{"formula": "adatom on Cu(111)", "case": "reaction Cu* + 2 HCl(g) + TMEDA(g) → CuCl2(TMEDA)(g) + H2(g) (TMEDA = tetramethylethylenediamine) at the added Cu atom (originally bonded to 3 Cu), cell area 1.37 nm²", "xc": "rev-vdW-DF2//r2SCAN+rVV10", "remark": "not checked against measurements", "overall reaction energy, normalized per atom removed [eV]": -1.11}
{"formula": "δ-phase ZnCl2(100)", "case": "reaction Zn* + 2 Cl* + 2 NMe3(g) → Zn vacancy + ZnCl2(NMe3)2(g) at a top Zn atom (originally bonded to 4 Cl), cell area 1.82 nm²", "xc": "HSE06-D3(BJ)//r2SCAN+rVV10", "remark": "not checked against measurements", "overall reaction energy, normalized per atom removed [eV]": 0.56}
{"formula": "F-covered monoclinic HfO2(-111), 18.3 F atoms/nm²", "case": "reaction Hf* + 4 F* + 2 SiH4(g) → Hf vacancy + HfH2F2(g) + 2 SiH3F(g) at a top Hf atom (originally bonded to already come out onto the surface, 6.3 Å from its site, and has 6 F), with surface reconstruction, 1.31 nm² surface cell", "xc": "HSE06-D3(BJ)//r2SCAN+rVV10", "remark": "r2SCAN+rVV10 missed its lab check on which materials etch; the surface has many rebuilt forms, and lower ones may exist; the surface is metastable, as it has a lower form", "overall reaction energy, normalized per atom removed [eV]": 4.75}
{"formula": "bulk CuCl2 crystal", "sg": "C2/m", "case": "etch reaction CuCl2(s) + 2 HCOOH(g) → Cu(HCOO)2(g) + 2 HCl(g)", "xc": "rev-vdW-DF2//r2SCAN+rVV10", "remark": "only r2SCAN+rVV10 has a lab check's verdict", "overall reaction energy, normalized per atom removed [eV]": 1.98}